Within r2SCAN, MoAlB$_4$ (Immm) is found to have a wavelength (dip in reflectance) of 460 nm and a reflectance (dip in reflectance) of 37 %.